First-principles data

ordered Sn₀.₅Ge₀.₅ (Cm, #8), +1% isotropic strain within the (001) plane
functional: r2SCAN
theoretical band-gap energy: 0.00 eV

Al₃CoIr₂ (C2/m, #12)
functional: r2SCAN
maximum site-projected spin moment: 0.853 Bohr magnetons

ottemannite Sn2S3 (Pnma), +3% biaxial strain in the (010) plane, other dimensions held
functional: HSEsol
theoretical band-gap energy: 1.30 eV
expt.: unstrained Sn2S3 (Pnma): band gap 1.09 eV

NiZrSi₂ (P4/mmm, #123)
functional: PBEsol
ρ: 6.049 g/cm3
⟨dNN⟩: 2.694 Å
unit-cell edge length a: 3.902 Å
unit-cell edge length c: 3.716 Å
average nearest-neighbor distance at the 12-coordinate Zr site: 2.716 Å

Sn3GeSi2N8 (Pm), +1.5% biaxial strain in the (100) plane
functional: SevenNet-l3i5+D3(BJ) (machine-learned potential)
atomic volume: 14.0 Å³ per atom

C15 TaV2 (Fd-3m), +3.6% biaxial strain in the (001) plane
functional: revPBE
N(E) within ~0.2 eV of EF: 1.231 states/eV per atom
strain energy Es: 22.55 meV per atom
average in-plane stress (tensile positive): 7.056 GPa

SnSeTe (P6₃mc, #186)
functional: LDA (VWN)
N(E) within ~0.2 eV of EF: 0.593 states/eV per atom

Sn₄S₂SeTe (C2/m, #12)
functional: PBEsol
atomic volume: 25.9 Å³ per atom